At the r2SCAN meta-GGA level, CoSi [P213] (B20 structure, in shear on (001) along [100], other stresses relaxed) shows a strain perpendicular to the slip plane at a shear strain of 1.4% of 0.0 %, a strain perpendicular to the slip plane at a shear strain of 3.5% of 0.1 %, a strain perpendicular to the slip plane at a shear strain of 7% of 0.2 %, a strain perpendicular to the slip plane at a shear strain of 10.5% of 0.5 %, a strain perpendicular to the slip plane at a shear strain of 14% of 0.9 % and a strain perpendicular to the slip plane at a shear strain of 17.5% of 1.3 %.

According to r2SCAN meta-GGA, zirconium mononitride [Fm-3m] (shear plane (111), shear direction [-1-12], remaining stresses zero) has a strain perpendicular to the slip plane at a shear strain of 1.4% of 0.0 %, a strain perpendicular to the slip plane at a shear strain of 3.5% of 0.1 %, a strain perpendicular to the slip plane at a shear strain of 7% of 0.4 %, a strain perpendicular to the slip plane at a shear strain of 10.5% of 1.1 %, a strain perpendicular to the slip plane at a shear strain of 14% of 2.0 % and a strain perpendicular to the slip plane at a shear strain of 17.5% of 3.1 %.